First-principles data

Formula	Case	Theory	Remark	Result
bare TiN(100) slab	reaction MoCl5 → MoCl4* + Cl* at a full inhibitor layer of phenol (bound by phenol → C6H5O* + ½ H2; 5.6 per nm²), less one molecule per cell,, 1.78 nm² cell, gas at 10 Pa	transition-state theory on optB88-vdW//r2SCAN+rVV10	not checked against measurements; each molecule is taken to wait as the bound ion; from a constrained structure, not a true saddle; its electronic state is in doubt; the adsorbed precursor is ionized, so this holds only at about one per cell; the top may be a constrained point on the way into the layer; with estimated vibrations	log₁₀ of the net reaction rate per surface site (s⁻¹) at 250 °C, side reactions ignored -9.3; log₁₀ of the net reaction rate per surface site (s⁻¹) at 400 °C, side reactions ignored -4.9; log₁₀ of the net reaction rate per surface site (s⁻¹) at 550 °C, side reactions ignored -3.9
chlorine-functionalized SiO₂(101) in the α-cristobalite phase with 4.9 Cl per nm²	reaction Cl* + HfCp(NMe2)3 → NMe2* + Hf(C5H5)Cl(NMe2)2 (HfCp(NMe2)3 = (cyclopentadienyl)tris(dimethylamido)hafnium), 1.63 nm² cell, gas at 10 Pa	transition-state theory on optB88-vdW//r2SCAN+rVV10	r2SCAN+rVV10 missed its lab check on sticking probabilities; a lower path may exist	Arrhenius activation energy of the reaction from the adsorbed state at 250 °C 0.93 eV; log10[k(250 °C)/s⁻¹] for the adsorbed precursor state reacting 1.5; base-10 logarithm of the reverse rate coefficient in s⁻¹ at 250 °C -5.4; log10 of the fraction of impinging molecules that react at 250 °C -9.7
chlorinated monoclinic HfO2(-111), with 2.3 terminal Cl and 6.9 bridging Cl per nm²	reaction Mo(PhEt)2 → Mo(PhEt)* + PhEt (Mo(PhEt)2 = bis(ethylbenzene)molybdenum), 1.31 nm² cell, gas at 10 Pa	transition-state theory on HSE06-D3(BJ)//r2SCAN+rVV10	r2SCAN+rVV10 missed its lab check on sticking probabilities; a lower path may exist; a spin crossing wasn't calculated; an electron probably moves on adsorption; includes the strain of a crowded layer; its electronic state is in doubt; the saddle may be that of another motion	Arrhenius activation energy of the reaction from the adsorbed state at 250 °C 1.55 eV; log10[k(250 °C)/s⁻¹] for the adsorbed precursor state reacting -1.5
Ru (0001), bare	(cyclopentadienyl)tris(dimethylamido)hafnium adsorbed on a full inhibitor layer of octylphosphonic acid (bound by OctPO3H2 → PC8H18O3* + ½ H2; 5.7 per nm²), 1.57 nm² cell	transition-state theory on optB88-vdW//r2SCAN+rVV10	not checked against measurements; with estimated vibrations	log10 of the first-order rate constant for molecular desorption in s⁻¹ at 150 °C 12.2